First-principles data

TaNbVN3 in P3m1, +1.5% (0001) biaxial strain | hybrid DFT (HSE06) | calculated bandgap: 0.00 eV
LaCoSn6 in P4/mmm, under an applied pressure of 0.5 GPa | optB86b-vdW | calculated bandgap: 0.00 eV
NbCl5 in P6_3/mmc | HSE06+D3 | calculated bandgap: 3.90 eV; vs expt.: NbCl5 (C2/m): band gap = 2.7 eV
87R-SiC, under uniaxial strain of -0.75% in the [1-100] direction | DFT (LDA) | calculated bandgap: 1.92 eV; vs expt.: unstrained SiC (phase not stated): band gap = 2.86 eV (single crystal, 300 K, optical absorption)
Mn5Ir4 in I4/mmm, under an applied pressure of 3 GPa | HSE12s (remark: not the ground state) | calculated bandgap: 0.00 eV
Ba3ZnSe4 in R-3c, under uniaxial strain of +0.8% in the [0001] direction | evGW@r2SCAN | calculated bandgap: 3.13 eV
Na3VTe4 in I-43m | evGW@r2SCAN | calculated bandgap: 1.45 eV
InBi in P4/nmm | sX-LDA | calculated bandgap: 0.00 eV
Sm4SbSe3 in I4/mmm, (001) in-plane biaxial strain of -3%, no out-of-plane cell relaxation | hybrid DFT (HSE06) | calculated bandgap: 0.00 eV
Ca2WInO6 in Fm-3m, under an applied pressure of 4 GPa | TM | calculated bandgap: 0.00 eV
Hf4NbN4 in I4/m, under an applied pressure of 5 GPa | DFT (PBEsol) | calculated bandgap: 0.00 eV
Zr5NiZn4 in P4/mmm, +0.8% (001) biaxial strain | DFT (PBEsol) | calculated bandgap: 0.00 eV